compound; space group; case; theory; remark; result
Mo; Im3̄m, no. 229; substrate-free layer, 0.67 nm thick, parallel to the (110) plane, slab of 3 atomic layers, ordered F adlayer (7.1 atoms/nm²) on the top surface, 300 K, transport along [11̄1̄]; RPBE on rescaled r2SCAN geometries; not checked against measurements; "ballistic Landauer conductance per width 8.47 G₀/nm; area-normalized ballistic conductance 0.975 ×10¹⁵ S/m²; per-area ballistic conductance ratio (G/A)/(G/A)_bulk 0.798; relative conductivity σ/σ_bulk (constant-τ approximation, same τ for both) 0.538; ballistic conductance relative to the clean film along the same crystal direction 0.619"
Ir; Fm3̄m, no. 225; substrate-free layer, 1.78 nm thick, parallel to the (111) plane, slab of 8 atomic layers, ordered H adlayer (7.8 atoms/nm²) on the top surface, 300 K, transport along [12̄1]; PBEsol + non-self-consistent spin-orbit coupling on rescaled r2SCAN geometries; not checked against measurements; "ballistic Landauer conductance per width 31.8 G₀/nm; area-normalized ballistic conductance 1.39 ×10¹⁵ S/m²; per-area ballistic conductance ratio (G/A)/(G/A)_bulk 0.724; relative conductivity σ/σ_bulk (constant-τ approximation, same τ for both) 0.553; ballistic conductance relative to the clean film along the same crystal direction 0.874"
AlRu; Pm3̄m, no. 221; substrate-free layer, 1.48 nm thick, parallel to the (110) plane, number of atomic layers: 7, T: 300 K, transport axis: [001]; PBEsol on rescaled r2SCAN geometries; "not checked against measurements; functionals differ widely on its moments"; "ballistic conductance per unit width for a Fermi level shift of -0.2 eV 23.8 G₀/nm; ballistic conductance per unit width for a Fermi level shift of -0.1 eV 22.6 G₀/nm; ballistic conductance per unit width for a Fermi level shift of +0.1 eV 21.2 G₀/nm; ballistic conductance per unit width for a Fermi level shift of +0.2 eV 19.8 G₀/nm"
Al₃Sc; Pm3̄m, no. 221; substrate-free layer, 1.89 nm thick, parallel to the (111) plane, slab of 8 atomic layers, ordered F adlayer (3.5 atoms/nm²) on the top surface, 300 K, transport along [12̄1]; RPBE on rescaled r2SCAN geometries; not checked against measurements; "ballistic Landauer conductance per width 7.72 G₀/nm; area-normalized ballistic conductance 0.313 ×10¹⁵ S/m²; per-area ballistic conductance ratio (G/A)/(G/A)_bulk 0.563; relative conductivity σ/σ_bulk (constant-τ approximation, same τ for both) 0.302; ballistic conductance relative to the clean film along the same crystal direction 0.841"
MoSi₂; I4/mmm, no. 139; substrate-free layer, 0.59 nm thick, parallel to the (101) plane, 6 atomic layers thick, terminated on each side by Si 0.99 Å above the next Mo plane before relaxation, ordered top-side O adsorption at 7.4×10¹⁴ atoms/cm², [11̄1̄] transport at 300 K; DFT (r2SCAN); not checked against measurements; "ballistic Landauer conductance per width 3.10 G₀/nm; area-normalized ballistic conductance 0.405 ×10¹⁵ S/m²; per-area ballistic conductance ratio (G/A)/(G/A)_bulk 3.00; relative conductivity σ/σ_bulk (constant-τ approximation, same τ for both) 0.962; ballistic conductance relative to the clean film along the same crystal direction 0.670"
CoSi; P213; free-standing 1.1 nm thick (100) film, 20 atomic layers, both faces Co/Si-terminated and cut 0.87 Å above the next Co/Si layer, with 5.2 F atoms/nm² adsorbed in an ordered layer on the top face, 300 K, current along the less conductive in-plane <100> axis; DFT (r2SCAN); "not checked against measurements; magnetic here, unlike the bulk, perhaps spuriously; functionals differ widely on its moments"; "ballistic conductance per unit width for a Fermi level shift of -0.2 eV 2.74 G₀/nm; ballistic conductance per unit width for a Fermi level shift of -0.1 eV 2.82 G₀/nm; ballistic conductance per unit width for a Fermi level shift of +0.1 eV 2.42 G₀/nm; ballistic conductance per unit width for a Fermi level shift of +0.2 eV 2.93 G₀/nm"
Ag; Fm3̄m, no. 225; substrate-free layer, 4.98 nm thick, parallel to the (111) plane, number of atomic layers: 21, T: 300 K, transport axis: [12̄1]; PBEsol on rescaled r2SCAN geometries; not checked against measurements; "ballistic Landauer conductance per width 53.9 G₀/nm; area-normalized ballistic conductance 0.849 ×10¹⁵ S/m²; per-area ballistic conductance ratio (G/A)/(G/A)_bulk 0.959; relative conductivity σ/σ_bulk (constant-τ approximation, same τ for both) 0.937"
CoSi₂; Fm3̄m, no. 225; substrate-free layer, 0.75 nm thick, parallel to the (110) plane, slab of 4 atomic layers, ordered N adlayer (5 atoms/nm²) on the top surface, 300 K, transport along [001]; RPBE on rescaled r2SCAN geometries; not checked against measurements; "ballistic Landauer conductance per width 4.35 G₀/nm; area-normalized ballistic conductance 0.443 ×10¹⁵ S/m²; per-area ballistic conductance ratio (G/A)/(G/A)_bulk 0.562; relative conductivity σ/σ_bulk (constant-τ approximation, same τ for both) 0.228; ballistic conductance relative to the clean film along the same crystal direction 0.682"